Sr2Pd2Ag (P4/mbm); r2SCAN; density of states within about 0.4 eV of the Fermi level: 0.424 states/eV per atom
orthorhombic SrCuO2, molybdenum-for-copper substitution (MoCu), 1 out of 8; r2SCAN (remark: doubtful); density of states within about 0.4 eV of the Fermi level: 0.121 states/eV per atom; largest spin moment on one atom: 0.508 μB